Simulation summary

- MgPt9Zr2 [P4/mmm, no. 123], +1% biaxial strain in the (110) plane: HSEsol mean atomic volume 15.6 Å³/atom